DFT results

Q: What does DFT-LDA give for Mg4Se3Te (Cm)?
A: The conduction-band effective mass is 0.18 m₀.

Q: What does DFT (PBEsol) give for AlGaH₆ (Imma, no. 74)?
A: The conduction-band effective mass is 0.37 m₀.

Q: What does rev-vdW-DF2 give for a two-dimensional crystal of Sn₄SSe₂Te (Pm, no. 6) (number of layers: 2)?
A: The conduction-band effective mass is 0.17 m₀.

Task: estimate the DFT (r2SCAN) result for a two-dimensional crystal of orthorhombic GeS (Pnma, no. 62) (layer count 1) (remark: doubtful).
Answer: conduction-band effective mass 0.29 m₀

Task: estimate the DFT (PBEsol) result for PNbO₄ (Pna2₁, no. 33).
Answer: conduction-band effective mass 0.87 m₀

Q: What does PBE+D3(BJ) give for Sn₂Pt₂S₇Se (Cm, no. 8)?
A: The conduction-band effective mass is 0.45 m₀.

Task: estimate the TPSS result for cubic perovskite BiAlO3 (Pm-3m).
Answer: conduction-band effective mass 0.19 m₀

Task: estimate the DFT (PBEsol) result for Pb₄S₂SeTe (C2/m, no. 12) (remark: doubtful).
Answer: conduction-band effective mass 0.12 m₀